Computed values

formula	system	functional	average in-plane stress (positive = tensile, negative = compressive) [GPa]
Ce-substituted Pca2₁ ZrO2, 6.25% of cation sites	(001) film, ε_xx = ε_yy = +3%, single SQS cell (Zr30Ce2O64)	r²SCAN+rVV10	10.5